We ran r2SCAN+SOC on holes in the valence band of YSbS<sub>3</sub> (space group P2<sub>1</sub>/m) (remark: The undoped crystal's own electrons and holes change the coefficient by 10 μV/K or more up to 10¹⁸ per cm³ at 900 K, and the second set's often at heavier doping and lower temperature too. Those values hang on the gap, and on giving electrons and holes the same relaxation time. r2SCAN usually makes a gap too narrow. HSE06 gives these bands a gap of 1.36 eV) and found that its highest power factor over relaxation time (with a coefficient of at least 100 microvolt per K, 300 K) is 7.4 ×10¹⁰ W/(m K² s).
We ran r2SCAN+U on LiSrFeF<sub>6</sub> (space group P2<sub>1</sub>/c) and found that its highest mode slope is 7.1 cm-1/GPa, its highest mode Gruneisen parameter is 0.68, its least Gruneisen parameter of modes from 50 cm-1 is -0.1 and its bulk modulus is 57 GPa.
We ran r2SCAN on CrON (space group C2/m) (at T = 600 K) and found that its frequency below which heat is carried (50%) is 159 cm-1 and its frequency below which heat is carried (90%) is 321 cm-1.
When Sn2P2S6 (space group Pc) is calculated with r2SCAN, the elastic constant (C46) is 0.7 GPa.